DFT results

crystal; symmetry; system; theory; remark; result; observed
Rb2Sc2In2O7; P-31m; (0001) surface; r2SCAN; -; ionization potential 3.59 eV; -
Ag2InGaS4; I-4; -; r2SCANh; -; computed energy band gap 1.84 eV; -
Fe4B; Pm-3m; -; r2SCAN; -; "density ρ 6.69 g/cm³; energy above the convex hull of competing phases 349 meV per atom; cohesion energy 4.77 eV atom⁻¹; total density of states (TDOS) at EF 1.00 per eV per atom"; Fe4B (amorphous): density 7.4 g/cm³ (metallic glass)
NaMgAs; P4/nmm; -; r2SCAN; -; "density ρ 2.96 g/cm³; energy above the convex hull of competing phases -96 meV per atom; cohesion energy 2.68 eV atom⁻¹"; -
ullmannite-type BiIrS; -; -; r2SCAN+rVV10; -; formation energy from the elements -0.36 eV atom⁻¹; -
MgFeVMoO8; P2/m; temperature: 300, grain: 50; Boltzmann equation in PET-OMat, on a structure that the potential relaxed and DFT didn't; -; "wave-like tunneling fraction of κL at 300 K from the Boltzmann transport equation with a machine learning potential 7.40 %; four-phonon scattering fraction for heat-carrying phonons at 300 K (BTE, MLIP) 3.1 %; phonon mean free path at which the normalized cumulative κL reaches 0.5 (BTE with an MLFF, T = 300 K) 28.3 nm; BTE-calculated a-axis lattice thermal conductivity κL at T = 300 K using a machine learning potential (MLP) 4.49 W/m·K; κ_lat along the b axis at 300 K from the phonon Boltzmann equation with a machine-learned potential 6.76 W/m·K; lattice thermal conductivity along [001] at 300 K obtained by solving the BTE with MLIP force constants 5.46 W/m·K"; -
BiGa2Se4; P4/nnc; temperature: 900, bands: hse06, carriers: electrons, doping: 19; AMSET without the carriers' screening of phonons (r2SCAN's bands fitted to HSE06's, without spin-orbit coupling); -; "μe (AMSET, 900 K) 2 cm2/V·s; second-best-axis μn at 900 K computed with AMSET 1 cm2/V·s; POP share of the total electron scattering rate at 900 K (pure crystal) 94 %; electron POP scattering rate at 900 K (undoped crystal) 455.4 per ps; electron mobility at n = 10¹⁹ cm⁻³ and 900 K (AMSET) 2 cm2/V·s; electrical conductivity at an electron concentration of 10¹⁹ cm⁻³ and 900 K (AMSET) 3 S/cm"; -
Cu2FeSiS4; Pmn21; -; r2SCAN; -; formation energy from the elements -0.57 eV atom⁻¹; -
LiAlSe2; I-42d; -; r2SCAN+rVV10, at 300 K with vibrations; -; equilibrium volume at 300 K (r2SCAN + phonons) 23.18 Å3/atom; -
Ti4ZnGa5; P4/m; -; r2SCAN; -; formation energy from the elements -0.48 eV atom⁻¹; -
Lu2Co12P7; P-6; -; r2SCAN; -; "density ρ 8.71 g/cm³; energy above the convex hull of competing phases 1 meV per atom; cohesion energy 4.97 eV atom⁻¹; total density of states (TDOS) at EF 0.37 per eV per atom"; -
MgCdGe2P4; I-4; -; HSE06; -; "BTE-calculated a-axis lattice thermal conductivity κL at T = 300 K at the HSE06 level 14.79 W/m·K; HSE06 phonon thermal conductivity in the b direction at 300 K from Boltzmann transport theory 14.79 W/m·K; lattice part of the thermal conductivity parallel to c at 300 K (Boltzmann transport theory, HSE06 hybrid DFT) 14.09 W/m·K; phonon MFP at 50% of cumulative κL at 300 K from the HSE06 Boltzmann transport equation 318.5 nm; average lattice thermal conductivity without isotope scattering at 300 K from the Boltzmann transport equation using HSE06 15.24 W/m·K; four-phonon scattering fraction for heat-carrying phonons at 300 K (BTE, HSE06) 8.6 %"; -
SrTe2; I4/mcm; -; rev-vdW-DF2; -; average volume per atom 34.3 Å3/atom; -
Y3TiN4; Cmmm; -; r2SCAN; -; computed energy band gap 0.00 eV; -
half-Heusler ScNiSb; -; -; r2SCAN+rVV10; -; total magnetic moment per atom 0.00 Bohr magnetons per atom; -
CsLa2AgS4(130) surface; Cmcm; -; r2SCAN+rVV10; may be polar; surface energy γ 0.71 J/m^2; -